Calculated properties

Task: estimate the r2SCAN+rVV10 result for SiMe3(OH) adsorbed on bare Mo(110) (adsorbed without dissociation, 0.89/nm²) (remark: this method missed its lab check).
Answer: energy of adsorption, negative when adsorption is favorable -1.16 eV

Task: estimate the r2SCAN+rVV10 result for a free-standing (111) film of 5 cation layers cut from monoclinic (P21/c) HfO2 (with 4 HF taken up on each face per 49 Å² cell) (remark: not checked against measurements).
Answer: CN_eff (cation layer 1 from the surface, two-face average) 6.6, CN_eff (cation layer 2 from the surface, two-face average) 6.7 and CN_eff (cation layer 3 from the surface, two-face average) 6.8